N-doped Σ3 (112)[1-10] symmetric tilt grain boundary in bcc Mo (1 solute atom per 0.73 nm²) was studied in RPBE (remark: the same calculation in r2SCAN missed its lab check), where its E<sub>seg</sub> at the most stable segregation site, relative to an interstitial site in bulk Mo (negative if bound) equals -1.34 eV.